Simulation summary

* trigonal Mg3Hg3S4Se2 (P3m1): r²SCAN average electron effective mass 0.10 mₑ
* orthorhombic In4GaBP6 (C222): HSE06 average electron effective mass 0.14 mₑ
* orthorhombic AlAsO4 (Cmcm): r²SCAN average electron effective mass 0.41 mₑ
* tetragonal Cu2YGaS4 (I-4): r²SCAN average electron effective mass 0.31 mₑ
* trigonal RbLiTeI6 (P312): r2SCAN+D3(BJ) average electron effective mass 1.29 mₑ
* rhombohedral B4PAs2Sb (R3m): LDA average electron effective mass 0.31 mₑ
* monoclinic AuCdAlS3 (Cm): r²SCAN average electron effective mass 0.20 mₑ
* RbKCa2Sb2 (P4mm): TASK average electron effective mass 0.85 mₑ
* tetragonal YSc2InN4 (P4/mmm): LDA average electron effective mass 0.16 mₑ
* tetragonal BeCd3Se4 (I-42m): mBJ average electron effective mass 0.20 mₑ
* monoclinic Ba2SrIn2As3P (Cm): r²SCAN (remark: doubtful) average electron effective mass 0.31 mₑ
* tetragonal CaTl2SiSe4 (I-42m): r²SCAN average electron effective mass 0.46 mₑ
* pseudocubic Si3P4 (P-43m): r²SCAN average electron effective mass 0.38 mₑ
* Cd2Zn3SSe4 (R3m): AM05 average electron effective mass 0.09 mₑ
* rhombohedral La2FeCoO6 (R-3): HISS (remark: doubtful) average electron effective mass 0.92 mₑ
* Ba2Sr4ZrO8 (I4/mmm): r²SCAN average electron effective mass 0.57 mₑ
* rhombohedral RbScTe2 (R-3m): HSE06 average electron effective mass 0.57 mₑ
* trigonal YBiO2S (P3m1): r²SCAN average electron effective mass 0.58 mₑ
* ScCuOS (P4/nmm): SCAN+rVV10 (remark: doubtful) average electron effective mass 1.50 mₑ
* tetragonal AlGa2PSb2 (I-4m2): r²SCAN average electron effective mass 0.20 mₑ
* tetragonal Ga3BP4 (P-4m2): PBEsol average electron effective mass 0.32 mₑ
* tetragonal FrNaHgS2 (I-4m2): TPSS average electron effective mass 0.18 mₑ
* hexagonal FrScTe2 (P6_3/mmc): AM05+SOC average electron effective mass 0.59 mₑ
* orthorhombic ordered AlP0.2As0.4Sb0.4 (Imm2): HSE12s average electron effective mass 0.27 mₑ
* rhombohedral Te2P2S (R-3m): rVV10 average electron effective mass 0.09 mₑ
* orthorhombic ordered GaP0.4As0.4Sb0.2 (Imm2): PBEsol average electron effective mass 0.05 mₑ
* monoclinic ordered LiScS0.5Te1.5 (C2): r²SCAN average electron effective mass 1.14 mₑ
* Al3InSnO8 (Cm): PBEsol average electron effective mass 0.33 mₑ
* monoclinic ordered Cd0.25Zn0.75Se0.5S0.25Te0.25 (Cm): LAK average electron effective mass 0.16 mₑ
* NaRbBi2S4 (C2): optB86b-vdW average electron effective mass 0.46 mₑ
* monoclinic SrPbCdO2Br2 (Cm): vdW-DF-C09 average electron effective mass 0.70 mₑ
* monoclinic Ca2MoO5 (C2): SCAN (remark: doubtful) average electron effective mass 3.43 mₑ